zincblende Si0.5Ge0.5 in No. 216, nearest-neighbor P_{Ge}–v_{Si} pair, ordered alloy, charge state 0, S = 1/2, approximately Cs symmetry | DD-PBE0 on HSE06 geometries | total spin-up minus spin-down population of the Ge atoms: 0.66 electrons | total spin-up minus spin-down population of the P atoms: 0.01 electrons | total spin-up minus spin-down population of the Si atoms: 0.33 electrons
beta-silicon nitride in No. 176, Ge_{N} center, S = 1/2 center of charge 0 and roughly C3h symmetry, on the N site coordinated by 3 Si at 1.73 Å on average | r2SCAN on HSE06 geometries (remark: this charge is never the stable one) | total spin-up minus spin-down population of the Ge atoms: 0.54 electrons | total spin-up minus spin-down population of the N atoms: 0.35 electrons | total spin-up minus spin-down population of the Si atoms: 0.11 electrons
silicon, nearest-neighbor Ge_{Si}–Si_{i} pair, charge state -1, total spin 1/2, point group approx. Cs | hybrid DFT (HSE06) (remark: probably depends on the cell's size; sensitive to the k-mesh) | total spin-up minus spin-down population of the Ge atoms: 0.13 electrons | total spin-up minus spin-down population of the Si atoms: 0.87 electrons
α-quartz germania in No. 152, v_{O} center, charge state +1, total spin 1/2, approximate point group C1 | hybrid DFT (HSE06) (remark: this charge is never the stable one) | total spin-up minus spin-down population of the Ge atoms: 0.64 electrons | total spin-up minus spin-down population of the O atoms: 0.36 electrons
α-quartz SiO2 in P3221, Ge on Si's site next to interstitial O, charge +1, spin 1/2, about C1 symmetry | hybrid DFT (HSE06) | total spin-up minus spin-down population of the Ge atoms: 0.00 electrons | total spin-up minus spin-down population of the O atoms: 1.00 electrons | total spin-up minus spin-down population of the Si atoms: 0.00 electrons